DFT results

At the DFT-r2SCAN level, Sc4GaC2As (P-6m2, hexagonal) shows a width of hyperbolic range of 0.59 eV and a mean interband ε2 from 800 to 2500 nm of 14.